{"compound": "Ar-doped Σ5 (210)[001] symmetric tilt grain boundary of bcc Mo", "system": "A = 0.89 nm² per solute", "method": "DFT-r2SCAN", "remark": "only its sign was checked against measurements", "change in Griffith work of interfacial separation per solute atom (Rice-Wang, negative if embrittling), solute kept at the site where cleavage finds it [eV]": -6.41, "segregation-induced change in ideal work of fracture per unit area, solute staying at its as-cleaved site [J/m2]": -1.16}
{"compound": "unfunctionalized GaN(101̄0)", "system": "ordered monolayer of the phosphonic acid C11H25O4P (R-PO(OH)2 → RPO3H* + H*, R = 11-hydroxyundecyl, H* on a surface anion), 2.43 molecules/nm², 2 per cell", "method": "rev-vdW-DF2", "remark": "this kind of calculation missed its lab check; such tilts were far too large; protons moved, so the layer isn't quite the equation's product", "average tail tilt angle from the surface normal [degrees]": 66.5}
{"compound": "Ge(111) with a single hydrogen atom chemisorbed on each first-layer germanium atom", "system": "etch step (*Ge)Ge(OH)3 + H2O(g) → *GeH + Ge(OH)4(g) (H2O breaking the last Ge-Ge back bond; once the site has reacted with 2 H2O), supercell cross-section 1.25 nm²", "method": "RPBE//r²SCAN+rVV10", "remark": "r2SCAN+rVV10 missed its lab check on barriers; may include the relief of strain in an etched pit", "energy barrier for the back reaction from the adsorbed product complex [eV]": 1.63}
{"compound": "SiGe (F-43m) with Se on 6.25% of the Ge sites (1.5×10²¹ cm⁻³)", "system": "ordered alloy, periodic array of neutral dopants, at the undoped r2SCAN lattice, no spin-orbit coupling", "method": "TASK on r²SCAN geometries", "remark": "not checked against measurements; its carriers are neither clearly free nor bound", "calculated mean energy of the in-gap dopant band (VBM = 0) [eV]": 1.11, "calculated E_bottom(in-gap impurity band) − EV [eV]": 0.54, "calculated upper edge of the dopant-induced band in the gap with respect to the valence-band maximum [eV]": 1.30, "filling fraction of the dopant-induced band in the gap [%]": 99, "Se character of the in-gap impurity band [%]": 14, "degree of localisation of the in-gap impurity band on the atoms neighbouring Se [%]": 38}
{"compound": "the aqueous oxidation of the Ge-Si bond of GeH2(OH)-SiH3 (a cluster model of SiGe) by H2O2 with HCl", "system": "3 further explicit waters, etchant at 1 mol/L, its parts already together, multistep oxidation", "method": "ωB97M-V/SMD//B3LYP-D4", "remark": "this method missed its lab check", "electronic energy of the reactant complex relative to the isolated reactants [kJ mol⁻¹]": -46.7, "electronic energy of the first transition structure (Si–O formation accompanied by H transfer) measured from the reactants at infinite separation [kJ mol⁻¹]": 9.2, "electronic energy of the first intermediate relative to the separated reactants (with the bond whole) [kJ/mol]": 7.0, "electronic energy of the second intermediate relative to the separated reactants (with the bond broken and nothing in its place) [kJ/mol]": -1.4, "electronic energy of the third transition state relative to the separated reactants (Ge-O forms, O-O breaks and H transfer) [kJ/mol]": 40.5, "product complex (PC) electronic energy relative to infinitely separated reactants [kJ mol⁻¹]": -507.6}
{"compound": "Si(100)-(2×1):H, one H per surface dimer atom", "system": "reaction Si-H* + Cu(dmap)2 → Si-Cu(dmap)* + Hdmap (ligand exchange on a hydrogen-ended surface; dmap = 1-dimethylamino-2-propoxo), periodic surface cell, 1.18 nm²", "method": "RPBE//r²SCAN+rVV10", "remark": "not checked against measurements; a lower path may exist; crowded by its periodic images; the saddle may be that of another motion", "activation barrier from the adsorbed state [eV]": 0.75, "transition-state energy relative to the separated reactants [eV]": 1.24, "reverse barrier height with respect to the products in their adsorbed state [eV]": 0.23}
{"compound": "a shorted capacitor of polar (Pca21) Hf0.5Zr0.5O2 (001) between Ti-ended TiN(111) electrodes", "system": "8 cation planes thick, ordered alloy, rock-salt TiN strained to fit the film, abrupt single-domain model, polarization counted from cubic fluorite, with 1/2 O added for each outermost cation at its top interface, polarized toward the top interface", "method": "LDA on r²SCAN+rVV10 geometries", "remark": "not checked against measurements", "electric field across the film thickness (negative when opposing the polarisation) [MV/cm]": -1.5}
{"compound": "clean aluminum (111) surface", "system": "ordered monolayer of the thiol C8H18S (R-SH → RS* + ½ H2, R = octyl), 3.63 molecules/nm², 1 per cell", "method": "rev-vdW-DF2", "remark": "this kind of calculation missed its lab check", "d_SAM (top uncoated-surface atom to top adsorbate atom, excl. H) [Å]": 8.9}